MgO, (Ga_Mg–V_O) defect complex, charge 0, spin 1/2, about C4v symmetry, nucleus: O with 6 Mg at 2.10 to 2.11 Å, 4.51 Å from the atom with the most spin, mean of 4 alike by DD-PBE0 on HSE06 geometries → isotropic ¹⁷O hyperfine constant A_iso -28.5 MHz, ¹⁷O dipolar hyperfine coupling T (A∥ = a_iso + 2T) -2.99 MHz, Voronoi atomic spin population ρ 0.023 electrons
θ-Al₂O₃ in C2/m, #12, (F_O–F_O) defect complex, charge -1, spin 1/2, on the O site with 3 Al at a mean 1.83 Å and the O site with 3 Al at a mean 1.79 Å, about C1 symmetry, nucleus: O with 4 Al at 1.79 to 2.04 Å, 3.08 Å from the atom with the most spin by PBEsol on HSE06 geometries → isotropic ¹⁷O hyperfine constant A_iso -59.3 MHz, ¹⁷O dipolar hyperfine coupling T (A∥ = a_iso + 2T) -4.96 MHz, ¹⁷O quadrupole coupling constant -1.16 MHz, Voronoi atomic spin population ρ 0.047 electrons
monoclinic ZrO₂ in P2₁/c, #14, (Al_Zr–Hᵢ) defect complex, charge +1, spin 1/2, about C1 symmetry, nucleus: O with 4 Zr at 2.15 to 2.33 Å, 2.54 Å from the atom with the most spin by PBEsol on HSE06 geometries (remark: a lower, rearranged state exists) → isotropic ¹⁷O hyperfine constant A_iso -4.72 MHz, ¹⁷O dipolar hyperfine coupling T (A∥ = a_iso + 2T) -5.09 MHz, ¹⁷O quadrupole coupling constant -0.83 MHz, Voronoi atomic spin population ρ 0.030 electrons
monoclinic HfO2 in P21/c, Si on Hf's site next to Zr on Hf's site, charge -1, spin 1/2, about C1 symmetry, nucleus: O with 1 Si at 1.70 Å, 1 Hf at 2.12 Å and 1 Zr at 2.14 Å, 1.7 Å from the atom with the most spin by hybrid DFT (HSE06) → isotropic ¹⁷O hyperfine constant A_iso -31.7 MHz, ¹⁷O dipolar hyperfine coupling T (A∥ = a_iso + 2T) -7.72 MHz, ¹⁷O quadrupole coupling constant 2.52 MHz, nuclear quadrupole coupling asymmetry η 0.84, Voronoi atomic spin population ρ 0.045 electrons, atomic s spin population ρs (PAW sphere) 0.004 electrons
zircon-type HfSiO₄, (Si_Hf–Hᵢ) defect complex, charge 0, spin 1/2, about C1 symmetry, nucleus: O with 2 Si at 1.66 to 1.70 Å and 1 Hf at 2.35 Å, 1.7 Å from the atom with the most spin by DD-PBE0 on HSE06 geometries (remark: this charge is never the stable one) → isotropic ¹⁷O hyperfine constant A_iso -66.1 MHz, ¹⁷O dipolar hyperfine coupling T (A∥ = a_iso + 2T) -7.80 MHz, ¹⁷O quadrupole coupling constant -4.98 MHz, Voronoi atomic spin population ρ 0.048 electrons
ordered Hf₀.₅Zr₀.₅O₂ in Pc, #7, (W_Hf–Oᵢ) defect complex, polar orthorhombic phase, Hf and Zr in alternate (001) planes, charge -2, spin 1, about C1 symmetry, nucleus: O with 1 W at 2.08 Å, 2 Zr at 2.13 to 2.30 Å and 1 Hf at 2.24 Å, 2.08 Å from the atom with the most spin by r2SCAN on HSE06 geometries (remark: in a test radical the isotropic part was over 25% off the all-electron value) → isotropic ¹⁷O hyperfine constant A_iso -3.72 MHz, ¹⁷O dipolar hyperfine coupling T (A∥ = a_iso + 2T) 2.44 MHz
C-type Y₂O₃, (Zr_Y–Oᵢ) defect complex, charge 0, spin 1/2, on the Y site with 6 O at a mean 2.28 Å, about C1 symmetry, nucleus: O with 1 Zr at 2.15 Å and 3 Y at 2.22 to 2.34 Å, 2.51 Å from the atom with the most spin by r2SCAN on HSE06 geometries (remark: this charge is never the stable one; in a test radical the isotropic part was over 25% off the all-electron value) → isotropic ¹⁷O hyperfine constant A_iso -4.93 MHz, ¹⁷O dipolar hyperfine coupling T (A∥ = a_iso + 2T) -4.47 MHz
beta-Ga₂O₃ in C2/m, #12, Ag_Ga, charge -1, spin 1/2, on the Ga site with 6 O at a mean 2.00 Å, about C1 symmetry, nucleus: O with 3 Ga at 1.85 to 2.07 Å and 1 Ag at 2.14 Å, 2.14 Å from the atom with the most spin by r2SCAN on HSE06 geometries (remark: in a test radical the isotropic part was over 25% off the all-electron value) → isotropic ¹⁷O hyperfine constant A_iso -59.1 MHz, ¹⁷O dipolar hyperfine coupling T (A∥ = a_iso + 2T) -22.8 MHz
hexagonal La₂O₃, (Ge_La–Si_La) defect complex, charge -1, spin 1/2, about C1 symmetry, nucleus: O with 3 La at 2.24 to 2.32 Å, 3.15 Å from the atom with the most spin by r2SCAN on HSE06 geometries (remark: this charge is never the stable one; in a test radical the isotropic part was over 25% off the all-electron value) → isotropic ¹⁷O hyperfine constant A_iso -14.1 MHz, ¹⁷O dipolar hyperfine coupling T (A∥ = a_iso + 2T) -2.43 MHz
rutile (TiO₂), Mo_Ti, charge -1, spin 3/2, about D2h symmetry, nucleus: O with 2 Ti at 1.91 Å and 1 Mo at 2.05 Å, 2.05 Å from the atom with the most spin, mean of 2 alike by PBEsol on HSE06 geometries → isotropic ¹⁷O hyperfine constant A_iso 3.16 MHz, ¹⁷O dipolar hyperfine coupling T (A∥ = a_iso + 2T) -0.82 MHz, ¹⁷O quadrupole coupling constant -1.54 MHz, Voronoi atomic spin population ρ 0.049 electrons
α-quartz SiO₂, (C_O–Kᵢ) defect complex, charge +1, spin 1, about C1 symmetry, nucleus: O with 2 Si at 1.61 to 1.62 Å, 2.71 Å from the atom with the most spin by r2SCAN on HSE06 geometries (remark: in a test radical the isotropic part was over 25% off the all-electron value) → isotropic ¹⁷O hyperfine constant A_iso -10.2 MHz, ¹⁷O dipolar hyperfine coupling T (A∥ = a_iso + 2T) -3.55 MHz
rutile GeO₂ in P4₂/mnm, #136, (Si_Ge–V_Ge) defect complex, charge -2, spin 1, about C1 symmetry, nucleus: O with 2 Ge at 1.90 to 1.91 Å, with the most spin by DD-PBE0 on HSE06 geometries → isotropic ¹⁷O hyperfine constant A_iso -28.2 MHz, ¹⁷O dipolar hyperfine coupling T (A∥ = a_iso + 2T) -66.5 MHz, Voronoi atomic spin population ρ 0.882 electrons
antiferrodistortive SrTiO₃, Co_Ti, charge 0, spin 1/2, about C1 symmetry, nucleus: O with 1 Ti at 1.93 Å, 1 Co at 1.94 Å and 4 Sr at 2.66 to 2.78 Å, 1.94 Å from the atom with the most spin by hybrid DFT (HSE06) (remark: some of the distortion may be the host's own) → isotropic ¹⁷O hyperfine constant A_iso -3.35 MHz, ¹⁷O dipolar hyperfine coupling T (A∥ = a_iso + 2T) -4.88 MHz, ¹⁷O quadrupole coupling constant -5.13 MHz, nuclear quadrupole coupling asymmetry η 0.14, Voronoi atomic spin population ρ 0.005 electrons, atomic p spin population ρp (PAW sphere) 0.002 electrons
ZnO, (Ag_Zn–Liᵢ) defect complex, charge +1, spin 1/2, about Cs symmetry, nucleus: O with 3 Zn at 1.96 to 2.03 Å and 1 Ag at 2.04 Å, 2.04 Å from the atom with the most spin by hybrid DFT (HSE06) → isotropic ¹⁷O hyperfine constant A_iso -20.8 MHz, ¹⁷O dipolar hyperfine coupling T (A∥ = a_iso + 2T) -27.8 MHz, ¹⁷O quadrupole coupling constant -2.28 MHz, nuclear quadrupole coupling asymmetry η 0.27, Voronoi atomic spin population ρ 0.163 electrons, atomic s spin population ρs (PAW sphere) 0.004 electrons
monoclinic InGaZnO₄ in P2/m, #10, (Sn_Ga–Zn_Ga) defect complex, Ga and Zn ordered in rows, charge +1, spin 1/2, about C1 symmetry, nucleus: O with 1 Ga at 1.94 Å and 2 Zn at 2.06 to 2.11 Å, with the most spin by r2SCAN on HSE06 geometries (remark: in a test radical the isotropic part was over 25% off the all-electron value) → isotropic ¹⁷O hyperfine constant A_iso -71.8 MHz, ¹⁷O dipolar hyperfine coupling T (A∥ = a_iso + 2T) -84.1 MHz
zircon-type ZrSiO₄, (Y_Zr–Y_Zr) defect complex, charge -1, spin 1/2, about Cs symmetry, nucleus: O with 1 Si at 1.62 Å, 1 Zr at 2.11 Å and 1 Y at 2.39 Å, 2.85 Å from the atom with the most spin, mean of 2 alike by hybrid DFT (HSE06) → isotropic ¹⁷O hyperfine constant A_iso -2.92 MHz, ¹⁷O dipolar hyperfine coupling T (A∥ = a_iso + 2T) -4.20 MHz, ¹⁷O quadrupole coupling constant -3.22 MHz, nuclear quadrupole coupling asymmetry η 0.10, Voronoi atomic spin population ρ 0.022 electrons, atomic s spin population ρs (PAW sphere) 0.001 electrons